{"compound": "Al3GaO6", "space_group": "#146", "method": "LDA", "theoretical density [g/cc]": 4.741, "avg. NN distance r_NN [Å]": 1.859, "lattice constant a [Å]": 4.795, "cell parameter along the c axis [Å]": 13.01, "mean distance d_avg of the 6 nearest atoms from the Al site [Å]": 1.906}